DFT results

DFT (LDA) run on ZrSi3S8 in P-3m1 finished: volume per atom = 18.2 A^3/atom
DFT-r2SCAN run on Y3Pd2Al in P4/mmm finished: volume per atom = 22.2 A^3/atom